DFT results

* Co1 Si2 V5 in P-4m2, ε_[110] = +3.6%, uniaxial: mBEEF near-Fermi-level density of states (DOS, window half-width ≈ 0.2 eV) 0.745 states/eV per atom
* Al1 As1 P2 Sb2 in I4/mmm: r²SCAN (remark: doubtful) near-Fermi-level density of states (DOS, window half-width ≈ 0.2 eV) 0.173 states/eV per atom
* TiNi3Si2 in P-6m2, on the lattice of VNi3Si2: GGA-PBEsol near-Fermi-level density of states (DOS, window half-width ≈ 0.2 eV) 0.742 states/eV per atom, degree of spin polarisation around EF 5.76 %, maximum spin magnetic moment on a single atom 0.183 μ_B
* Sc3Au2Ag in P4/mmm: r²SCAN near-Fermi-level density of states (DOS, window half-width ≈ 0.2 eV) 0.648 states/eV per atom